Q: What does PET-OMat-S (machine-learned potential) give for monoclinic Cd₆ZnSe₃Te₄ in Cm, No. 8?
A: The VRH shear modulus G is 15.42 GPa, the aggregate Young's modulus Y (VRH) is 40.92 GPa and the Voigt-Reuss-Hill Poisson ratio ν_VRH is 0.327.

Task: estimate the rev-vdW-DF2 result for monoclinic Ga₄Se₃S in Cm, No. 8.
Answer: cell volume per atom 24 Å3/atom

Q: What does HSE06 give for the (100) facet of orthorhombic Ga₃N₂P in Imm2, No. 44 (8.5 Å film)?
A: The calculated energy band gap is 2.4 eV.

Task: estimate the LDA result for the (010) surface of MgGa2GeO6 in C2/c (10.4 Å film).
Answer: CBM depth below vacuum 6.0 eV

Q: What does r²SCAN give for Pb incorporated on the Ag sublattice (Pb_Ag) in tetragonal AgCu₂MnSe₄ in I4̄2m, No. 121 (1 in 4) (remark: doubtful: it includes the strain energy of another functional's geometry)?
A: The substitution energy E_sub is -1.1 eV.

Task: estimate the LDA result for the (112̄0) facet of rhombohedral Hf₂PtNiSi₂ in R3m, No. 160 (10.4 Å film).
Answer: CBM depth below vacuum 4.3 eV

Task: estimate the r²SCAN result for Al incorporated on the Zn sublattice (Al_Zn) in orthorhombic BaSrZnAs₂ in Cmc2₁, No. 36 (1 in 6).
Answer: a 4.456 Å, unit-cell parameter b 17.15 Å, c lattice constant 7.592 Å, doped-site bond distance d_avg, averaged over the 4 nearest neighbours 2.597 Å and volumetric strain based on volume per atom 0.453 %

Task: estimate the mBEEF result for tetragonal AgSn₂GeAs₄ in I4̄2m, No. 121.
Answer: DOS near EF (about ±0.4 eV) 0.310 states/eV per atom

Task: estimate the HISS result for the (010) facet of orthorhombic Ta₅Mo in Cmmm, No. 65 (13.8 Å film) (remark: doubtful: it includes the strain energy of another functional's geometry).
Answer: surface energy γ 3.0 J m⁻²

Task: estimate the PBEsol result for Sc4RhPd2In in R-3m.
Answer: DOS near EF (about ±0.4 eV) 0.667 states/eV per atom

Task: estimate the PET-OMat-S+D3(BJ) (machine-learned potential) result for a free-standing 2D crystal of rhombohedral Sn₂PtS₆ in R3̄, No. 148 (2 layers).
Answer: energy of cleavage 0.4 J m⁻²

Q: What does r²SCAN give for Pd incorporated on the Pt sublattice (Pd_Pt) (11-fold site) in tetragonal HfPt₅Al in P4/mmm, No. 123 (1 in 20)?
A: The DOS near EF (about ±0.4 eV) is 0.327 states/eV per atom.

Task: estimate the mBEEF result for the (100) facet of tetragonal Rb₂MgCl₂I₂ in I4/mmm, No. 139 (7.6 Å film).
Answer: calculated energy band gap 3.7 eV

Task: estimate the PBEsol result for the (001) surface of scheelite-type BaMoO4 in I41/a (12.6 Å film).
Answer: CBM depth below vacuum 3.0 eV

Task: estimate the PET-OMat-S (machine-learned potential) result for Ta substituting for Y in cubic Laves phase YCo2 in Fd-3m (1 in 8).
Answer: substitution energy E_sub 0.6 eV

Q: What does r²SCAN+D4+SOC give for the (101̄0) facet of rhombohedral CsIBr₂ in R3̄m, No. 166 (7.4 Å film)?
A: The CBM depth below vacuum is 3.9 eV.

Q: What does PET-OMAD-S (machine-learned potential) give for tetragonal SrCa₃Zn₂ in P4/mmm, No. 123?
A: The cell volume per atom is 30 Å3/atom.

Q: What does HSE06 give for trigonal Ba₃Ti₂PbO₉ in P3̄m1, No. 164?
A: The calculated largest energy gap near the Fermi level is 3.484 eV and the calculated energy gap between occupied and unoccupied states is 3.484 eV.

Q: What does LDA give for a sheet of AgPbI3 in Cmc21 (2 layers)?
A: The CBM depth below vacuum is 4.1 eV.

Task: estimate the HSE06 result for the (110) facet of monoclinic Ca₂Hf₃O₈ in C2/m, No. 12 (5.5 Å film).
Answer: calculated lowest direct bandgap 5.058 eV

Task: estimate the PBEsol result for Mn incorporated on the Co sublattice (Mn_Co) in orthorhombic BaGd₂CoO₅ in Immm, No. 71 (1 in 4).
Answer: a 3.705 Å, unit-cell parameter b 5.778 Å, c lattice constant 11.50 Å, doped-site bond distance d_avg, averaged over the 2 nearest neighbours 1.825 Å and volumetric strain based on volume per atom 0.656 %

Task: estimate the r²SCAN result for Cd incorporated on the Zn sublattice (Cd_Zn) in tetragonal ZrCo₂Zn in P4/mmm, No. 123 (1 in 8).
Answer: substitution energy E_sub 0.9 eV

Q: What does r²SCAN give for a neutral Ti vacancy in Sr2TiTaO6 in Fm-3m (40-atom cell)?
A: The DOS near EF (about ±0.4 eV) is 0.000 states/eV per atom.

Q: What does r²SCAN+rVV10 give for monoclinic Mg₂NiBr₆ in C2/m, No. 12?
A: The net spin moment is 0.2 Bohr magnetons per atom.

Task: estimate the PBEsol result for the (100) facet of tetragonal DyCo₂Si₂ in I4/mmm, No. 139 (3.8 Å film).
Answer: net spin moment 0.9 Bohr magnetons per atom

Task: estimate the PBEsol result for a (100)-cut slab of Mn₄GaAl (about 8 Å thick ({110} on the underlying tetragonal axes), with Si for the outermost Al) (remark: doubtful).
Answer: DOS near EF (about ±0.2 eV) 0.757 states/eV per atom, DOS spin polarization near EF -3.53 % and largest single-site spin moment (m_max) 2.080 μB

Q: What does PET-OMat-S (machine-learned potential) give for Ba2Sr2Bi2S in I4/mmm?
A: The stiffness matrix element C44 is 11.72 GPa, the largest normal-mode wavenumber at the simulation cell's Brillouin-zone center is 302.1 cm^-1, the Voigt-Reuss-Hill Poisson ratio ν_VRH is 0.247, the longitudinal acoustic velocity (polycrystalline average) is 3.164 km/s, the transverse wave speed cT in a polycrystalline solid is 1.835 km/s and the Debye temperature ΘD from the average sound velocity is 175.7 K.

Task: estimate the PBEsol result for the (112̄0) facet of rhombohedral Ag₃Al in R3̄m, No. 166 (7.2 Å film).
Answer: workfunction 4.4 eV

Task: estimate the vdW-DF3-opt1 result for the (101) surface of Zr2TiZn3 in P4/mmm (9.2 Å film) (remark: doubtful: it includes the strain energy of another functional's geometry).
Answer: surface energy γ 2.1 J m⁻²

Q: What does PBEsol give for a neutral vacant Cu site (Va_Cu) in tetragonal LaCuAuGe₂ in I4̄m2, No. 119 (25-atom cell)?
A: The DOS near EF (about ±0.4 eV) is 0.322 states/eV per atom.

Q: What does HISS give for the (101̄0) facet of trigonal Ca₂MgS₃ in P3̄m1, No. 164 (10.1 Å film)?
A: The CBM depth below vacuum is 2.9 eV.

Task: estimate the PBEsol result for rhombohedral BaMgAgGa in R3m, No. 160.
Answer: calculated energy band gap 0.0 eV